| crystal | symmetry | case | theory | electron affinity [eV] |
|---|---|---|---|---|
| LiSrAs(010) slab | Pnma | 4.5 Å film | r2SCAN meta-GGA | 2.21 |
| LaYO4(010) slab | Cm | 4.0 Å film | r2SCAN meta-GGA | 0.94 |
| LaBiO4 | C2/c | (001) surface, 8.3 Å film | r2SCAN meta-GGA | 4.74 |
| Ag2SnS2Se(100) slab | Cmc21 | 6.1 Å film | DFT-LDA | 4.37 |